Calculated properties

Compound  Symmetry  Method  Formation energy [eV/atom]  experiment
Ta2VO6  Pbcn  r2SCAN+U  -3.02  -
CaCu2Al  R-3m  DFT-r2SCAN  -0.24  -
CuSiTe2  C2/m  r2SCAN+rVV10  -0.01  -
La8Mg  #139  DFT-PBEsol  0.00  -
Li3Y3W2O12  Ia-3d  DFT-HSE06  -2.83  -
Lu2Cu3FeO6  #12  r2SCAN+U  -2.17  -
BaAlN  #129  vdW-DF3-opt2  -0.67  -
Tb2CoGeO6  P21/c  r2SCAN+rVV10  -2.85  -
V2O3  #73  r2SCAN+U  -2.52  V2O3 (R-3c): formation enthalpy -290 kcal/mol (298 K)
Ti5V2O13  #2  r2SCAN+U  -3.09  -
LaIrSb3  #57  DFT-r2SCAN  -0.78  -
NaC5AsO  #160  r2SCAN+rVV10  0.39  -
CoNiBe2  #123  DFT-r2SCAN  -0.35  -
Zn3AsP  P42/nmc  DFT-HSE06  -0.26  -
LiCoBeSi  #216  DFT-r2SCAN  -0.20  -
willemite-type Zn2GeO4  -  DFT-r2SCAN  -1.75  -